DFT results

We ran HSE06 on GeSiO4 (Cm) (Cm order with 50% unlike pairs) (remark: doubtful: it includes the strain energy of another functional's geometry) and found that its energy relative to the Cm order with 75% unlike pairs is -0.646 meV/atom.
When ordered Sn0.625Ge0.375 (Cm) (Cm site ordering, fraction of unlike pairs = 62%) is calculated with MACE-MPA-0 (machine-learned potential), the energy relative to the Cm order with 75% unlike pairs is 7.946 meV/atom.